Formula	Space group	Theory	Result	lab value
Cu₂ZnSiTe₂S₂	C2	DFT-r2SCAN	ρ 5.12 g/cm3; energy relative to the most stable decomposition products 54 meV atom⁻¹; cohesive energy 3.46 eV per atom	-
CuTa2Te4	Pm	vdW-DF3-opt2	ρ 9.17 g/cm3; energy relative to the most stable decomposition products 33 meV atom⁻¹; total density of states (TDOS) at E_F 0.42 per eV per atom	-
silver selenide AgSe	C2/m	optB86b-vdW	ρ 6.59 g/cm3; energy relative to the most stable decomposition products 83 meV atom⁻¹; total density of states (TDOS) at E_F 0.22 per eV per atom	-
lead vanadium oxide Pb₂V₃O₉	Cc	r²SCAN+U	ρ 6.17 g/cm3; energy relative to the most stable decomposition products 5 meV atom⁻¹	-
radium phosphide RaP₈	P1̄	DFT-r2SCAN	ρ 3.76 g/cm3; energy relative to the most stable decomposition products 12 meV atom⁻¹; cohesive energy 3.55 eV per atom	-
wurtzite-stannite Ag₂HgGeS₄	-	r²SCAN+rVV10	ρ 5.64 g/cm3; energy relative to the most stable decomposition products -3 meV atom⁻¹; cohesive energy 3.21 eV per atom	Ag2HgGeS4 (orthorhombic): density 5.629 g/cm³ (calculated from X-ray cell)
Y-Au-In compound Y₂Au₂In	P4/mbm	DFT-r2SCAN	ρ 9.75 g/cm3; energy relative to the most stable decomposition products -8 meV atom⁻¹; cohesive energy 4.41 eV per atom; total density of states (TDOS) at E_F 0.64 per eV per atom	-
hafnium copper silicide Hf₂CuSi₄	Cmcm	r²SCAN+rVV10	ρ 8.20 g/cm3; energy relative to the most stable decomposition products -3 meV atom⁻¹; cohesive energy 5.82 eV per atom; total density of states (TDOS) at E_F 0.25 per eV per atom	-
arsenopyrite-type RuAsS	-	DFT-r2SCAN	ρ 7.09 g/cm3; energy relative to the most stable decomposition products -21 meV atom⁻¹; cohesive energy 4.64 eV per atom	density 7.08 g/cm³ (ruarsite)
rhombohedral Sb2Te3	R-3m	rev-vdW-DF2	ρ 6.35 g/cm3; energy relative to the most stable decomposition products -31 meV atom⁻¹	density 6.5 g/cm³ (300 K)
yttrium zinc antimonide Y₅Zn₂Sb	I4/mcm	DFT-r2SCAN	ρ 5.52 g/cm3; energy relative to the most stable decomposition products -9 meV atom⁻¹; cohesive energy 3.84 eV per atom; total density of states (TDOS) at E_F 0.62 per eV per atom	-
CuNb2Te4	Pm	r²SCAN+rVV10	ρ 7.36 g/cm3; energy relative to the most stable decomposition products 18 meV atom⁻¹; cohesive energy 4.41 eV per atom; total density of states (TDOS) at E_F 0.43 per eV per atom	-
cesium mercury oxide Cs₆HgO₂	P3̄1m	rev-vdW-DF2	ρ 4.00 g/cm3; energy relative to the most stable decomposition products 37 meV atom⁻¹; total density of states (TDOS) at E_F 0.56 per eV per atom	-
yttrium aluminum oxide Y₄Al₄O₁₁	P1	r²SCAN+rVV10	ρ 5.27 g/cm3; energy relative to the most stable decomposition products 82 meV atom⁻¹; cohesive energy 6.88 eV per atom	-
BiScSe3	P21/m	r²SCAN+rVV10	ρ 5.95 g/cm3; energy relative to the most stable decomposition products 35 meV atom⁻¹; cohesive energy 4.15 eV per atom	-
antifluorite lithium oxide	-	DFT-r2SCAN	ρ 2.06 g/cm3; energy relative to the most stable decomposition products -734 meV atom⁻¹; cohesive energy 3.97 eV per atom	density 2.013 g/cm³ (given as specific gravity), cohesive energy 3.99 eV per atom (atomization enthalpy at 298 K, from measured heats, thermochemical cycle)